Calculated properties

crystal, system, method, remark, result
W_Zn near the a-Al2O3/a-InGaZn4O7 interface, 0.0 Å into the amorphous Al2O3 from interface 1, TASK, one site in one model; the same calculation in HSE06 missed its lab check, "ε(+4/+3) − E_VBM, a-InGaZn4O7 0.97 eV; ε(+3/+2) − E_VBM, a-InGaZn4O7 1.68 eV"
substitutional carbon (C_O) with additional hydrogen near the a-HfO2/a-InGaZn4O7 heterointerface, 3.7 Å into the amorphous InGaZn4O7 from interface 1, HSE, one site in one model; one charge is only metastable; the glass itself may hold the carrier; the passivant doesn't stay bonded at the defect; includes a wider rearrangement of the stack; an unsure charge correction; this method missed its lab check, "ε(+7/+5) − E_VBM, a-InGaZn4O7 -0.38 eV; ε(+5/+3) − E_VBM, a-InGaZn4O7 3.32 eV"